According to DFT-LDA, LaPd4Al2 [No. 139] has a density of electronic states g(E) within roughly 0.2 eV on either side of the Fermi level of 0.468 states/eV per atom.

At the DFT (PBEsol) level, ScCsSe2O8 [P-3m1] shows a volume per atom of 18.8 Å³ per atom.

According to GLLB-SC, spinel ZnGa2O4 [Fd-3m] (+0.8% uniaxial strain along [001]) has a m_e* of 0.29 mₑ.

At the HSE06 hybrid DFT level, Ni3Ga [No. 139] (-1.5% uniaxial strain along [110]) shows a volume per atom of 11.1 Å³ per atom.

According to DFT (PBEsol), CsCl-type iron monosilicide has a volume per atom of 10.2 Å³ per atom.

According to WC, Ti3Sn [No. 221] (on the lattice of Sc3Sn) has a magnetic moment per atom of 0.53 Bohr magnetons per atom.

At the r2SCAN meta-GGA level, TiNb9 [No. 123] shows a density of electronic states g(E) within roughly 0.2 eV on either side of the Fermi level of 1.555 states/eV per atom.

At the TM level, Pt2Fe5Pd3 [No. 10] shows a volume per atom of 13.4 Å³ per atom.